First-principles data

HfSe3TeTi [#156], Bi_{Te} defect, 1 in 4
functional: r2SCAN+D3(BJ)
unit cell dimension a: 3.664 Å
c-axis length: 12.67 Å
mean distance between the dopant and its 3 nearest neighbours: 3.063 Å
volume change per atom: -0.729 %

Heusler FeCo2Ge [Fm-3m], Ni substituting for Fe, 25% Ni
functional: r2SCAN
unit cell dimension a: 5.690 Å
mean distance between the dopant and its 8 nearest neighbours: 2.458 Å
volume change per atom: -0.663 %

Ba2In2O5 [#46], Cd_{In} defect (6-fold site), 1 in 8
functional: r2SCAN
unit cell dimension a: 16.85 Å
lattice parameter b: 6.141 Å
c-axis length: 5.950 Å
mean distance between the dopant and its 6 nearest neighbours: 2.284 Å
volume change per atom: 0.371 %

ε-InSe [#187], Co_{In} defect (site 2 of 2), 1 in 16
functional: r2SCAN+D3(BJ)
unit cell dimension a: 4.023 Å
c-axis length: 16.54 Å
mean distance between the dopant and its 4 nearest neighbours: 2.447 Å
volume change per atom: -1.997 %